Computed values

crystal	functional	remark	energy difference ΔE per cation relative to the parent oxide crystal [eV]
amorphous SiO2/HfO2 interface modified by a layer of molybdenum oxide	r²SCAN	a learned potential made the glass	-0.066